{"formula": "Sn₅OSe₄", "sg": "No. 139", "xc": "SevenNet-l3i5 (machine-learned potential)", "formation energy [eV per atom]": -0.4}
{"formula": "Sr2ZrTiO6", "sg": "Amm2", "xc": "rigid-ion Morse (force field)", "remark": "doubtful", "volume [Å³ per atom]": 13}
{"formula": "Cd₂HgS₃", "sg": "No. 156", "xc": "DFT (PBEsol)", "bulk modulus [GPa]": 61}
{"formula": "Ti3Ta3Al2C4", "sg": "P3m1", "case": "+0.5% biaxial strain in the (10-10) plane", "xc": "DFT (PBE)", "lattice constant c [Å]": 18.88, "density [g/cm³]": 8.330, "mean distance to the nearest neighbour [Å]": 2.270, "shortest distance from C to its first shell of neighbours [Å]": 2.085, "longest distance from C to its first shell of neighbours [Å]": 2.225, "strain normal to the (10-10) plane [%]": -0.279}
{"formula": "HfTa₂Nb₂N₅", "sg": "No. 166", "xc": "DFT (r2SCAN)", "density of states within about 0.2 eV of the Fermi level [states/eV per atom]": 0.396}
{"formula": "titanium monosilicide (TiSi)", "sg": "No. 65", "xc": "DFT (r2SCAN)", "density of states within about 0.2 eV of the Fermi level [states/eV per atom]": 0.540, "mean Fermi velocity [10⁵ m/s]": 4.818}
{"formula": "Mg₃Zr₂O₇", "sg": "No. 36", "case": "with the lattice vectors of Mg₃Ti₂O₇", "xc": "DFT (r2SCAN)", "mean distance to the nearest neighbour [Å]": 1.953, "mean distance from the Zr site to its 6 nearest neighbours [Å]": 2.054}
{"formula": "manganese ditelluride (MnTe₂)", "sg": "No. 194", "xc": "LDA (VWN)", "remark": "doubtful: it includes the strain energy of another functional's geometry", "energy relative to the Pa-3 structure [meV/atom]": -10.74}